[HSE06 hybrid DFT] ordered Ge₀.₂₅Si₀.₇₅ in P4̄m2, Bi-on-Si substitution (Bi_Si), chemically ordered alloy, 2g lattice site, coordination shell of 2 Si and 2 Ge with mean radius 2.38 Å (remark: spin-orbit coupling matters here, and is left out; a less sure level; may be too deep; this method missed its lab check): (0/+1) charge transition level above the VBM = 0.82 eV, (0/+1) charge transition level below the CBM = 0.10 eV
[DD-RSH-CAM] rutile TiO2 in P42/mnm, Gd on Ti's site (remark: this method missed its lab check; 4f levels left out): (-1/+1) charge transition level above the VBM = 1.06 eV, (-1/+1) charge transition level below the CBM = 3.01 eV
[r2SCAN with HSE06 band edges] ferroelectric orthorhombic hafnia, H interstitial defect (Hᵢ) (remark: a lower state may be missing; the host's gap may be too narrow): (-1/+1) charge transition level above the VBM = 3.91 eV, (-1/+1) charge transition level below the CBM = 2.17 eV
[G0W0@r2SCAN + r2SCAN+rVV10 relaxation energies] zinc telluride (ZnTe), W-on-Zn substitution (W_Zn) (remark: spin-orbit coupling matters here, and is left out; less sure for a partly filled d or f shell; not converged with the cell's size; not checked against measurements): (-1/0) charge transition level above the VBM = 2.16 eV
[HSE06 hybrid DFT] ordered GeSe₀.₇₅S₀.₂₅ in P1̄, Cu-on-Ge substitution (Cu_Ge), ordered alloy, Wyckoff position 2i with 1 S and 2 Se neighbors at an average distance of 2.53 Å (remark: may be too deep; less sure for a partly filled d or f shell; this method missed its lab check): (-1/0) charge transition level above the VBM = 0.07 eV, (-1/0) charge transition level below the CBM = 1.40 eV
[HSE06 hybrid DFT] ordered Hf₀.₅Zr₀.₅O₂ in P1̄, P-on-O substitution (P_O), chemically ordered alloy, 2i lattice site, neighbour shell of 1 Hf, 2 Zr and 1 O with mean radius 2.20 Å (remark: an unsure finite-size correction; the host's gap may be too narrow; not checked against measurements): (+3/+5) charge transition level above the VBM = 2.57 eV, (+3/+5) charge transition level below the CBM = 2.88 eV
[r2SCAN+rVV10] interstitial N inside the layer in free-standing monolayer 1T-SnSe2 (remark: the same atoms are lower as another defect; such values missed their lab check): (+1/+2) charge transition level above the VBM = -0.41 eV, (+1/+2) charge transition level below the CBM = 1.52 eV, (+2/+1) transition level referenced to vacuum = -6.75 eV, (0/+1) charge transition level above the VBM = 0.01 eV, (0/+1) charge transition level below the CBM = 1.09 eV, (+1/0) transition level referenced to vacuum = -6.33 eV
[r2SCAN meta-GGA] wurtzite AlN in P63mc, Ni on Al's site, net spin 2 μB at charge +1 and 3 μB at charge 0 (remark: this method missed its lab check): (0/+1) charge transition level above the VBM = 0.09 eV, (0/+1) charge transition level below the CBM = 4.81 eV
[dielectric-dependent range-separated hybrid r2SCAN] Cl adsorbed on free-standing single-layer 2H-MoSe₂ (remark: such values missed their lab check): (0/+1) charge transition level above the VBM = 0.37 eV, (0/+1) charge transition level below the CBM = 2.06 eV, (+1/0) transition level referenced to vacuum = -5.61 eV, (-1/0) charge transition level above the VBM = 1.17 eV, (-1/0) charge transition level below the CBM = 1.27 eV, (0/-1) transition level referenced to vacuum = -4.82 eV
[rev-vdW-DF2] Cl adatom on free-standing monolayer MoSi₂N₄ (remark: such values missed their lab check): (0/+1) charge transition level above the VBM = -0.20 eV, (0/+1) charge transition level below the CBM = 1.96 eV, (+1/0) transition level referenced to vacuum = -5.78 eV, (-1/0) charge transition level above the VBM = 0.61 eV, (-1/0) charge transition level below the CBM = 1.15 eV, (0/-1) transition level referenced to vacuum = -4.97 eV
[DD-RSH-CAM] gallium antimonide (GaSb), As-on-Ga substitution (As_Ga) (remark: an unsure finite-size correction; a charge may not be stable; spin-orbit coupling matters here, and is left out): (+1/+2) charge transition level above the VBM = 0.08 eV, (+1/+2) charge transition level below the CBM = 0.93 eV
[r2SCAN+rVV10 with HSE06 band edges] α-germanium monoselenide, N interstitial defect (Nᵢ) (remark: a charge may not be stable; a lower state may be missing): (-3/-1) charge transition level above the VBM = 1.17 eV, (-3/-1) charge transition level below the CBM = 0.19 eV